crystal  symmetry  system  method  remark  result  experiment
W2MoS6  -  neutral point defect Mo_{W} (site 1 of 2) in a sheet, simulation box of 27 atoms  PBE  -  conduction band minimum below the vacuum level 4.02 eV  -
CuAlNCl  P3m1  (11-20) surface, 6.5 Å film  SevenNet-l3i5+D3(BJ) (machine-learned potential)  -  γ_surf 1.10 J m⁻²  -
ZrTi2Si3O12  P1  -  MACE-MPA-0 (machine-learned potential)  -  volume per atom 16.8 Å3/atom  -
Ge6SnSi  Pm  -  RPBE  -  E_f 0.06 eV/atom  -
Mg6AgIn  No. 123  point defect Au_{Mg} (next to 4 In and 8 Mg), substitution level 1/24  r2SCAN  -  mean density of states in a window of roughly ±0.4 eV centred on E_F 0.355 states/eV per atom  -
rutile tin dioxide(100)  -  9.5 Å thick film  r2SCAN  -  conduction band minimum below the vacuum level 6.31 eV  SnO2 (P42/mnm): electron affinity = 4.8 eV
In2GaTe4  No. 156  two-dimensional structure, 1 ML  LDA  doubtful  E_vac − E_F 4.09 eV  -
HfZrTiN3  No. 156  point defect Sc_{Zr}, substitution level 1/4  PET-OMat-S (machine-learned potential)  -  substitution energy E_sub -0.61 eV  -
AlN  Fm-3m  (001) surface, 10.1 Å film  r2SCAN  -  γ_surf 1.55 J m⁻²  -
Pt3SSe5  R3  Bi substituting for Se (site 2 of 3), 20% Bi  r2SCAN+D3(BJ)  -  mean density of states in a window of roughly ±0.4 eV centred on E_F 0.273 states/eV per atom  -
Y2LuScO6  R3  -  SevenNet-l3i5 (machine-learned potential)  -  E_f -3.49 eV/atom  -
HfTiS3Se  No. 156  neutral point defect V_{S} (site 2 of 3), simulation box of 24 atoms  optB86b-vdW  doubtful: the moment doesn't fit the electron count, so bands are partly filled on this k-mesh  M_tot per cell 1.042 μB; largest atomic spin magnetic moment 0.164 μB  -
MoSeTe  No. 164  two-dimensional structure, 1 ML  PBE0@PBE  -  theoretical band gap 2.50 eV  -
HfZrN2  P4/mmm  (110) surface, 4.6 Å film  PBEsol  doubtful: it includes the strain energy of another functional's geometry  γ_surf 1.78 J m⁻²  -
PdNiTe4(010)  No. 12  4.0 Å thick film  PBE  -  average nearest-neighbor distance 2.494 Å; extent of the slab's atomic coordinates along the surface normal 2.006 Å; separation of the closest pair of atoms 2.461 Å  -
CdAlGaSe4  No. 82  -  LDA  -  electron effective mass 0.15 m_e  -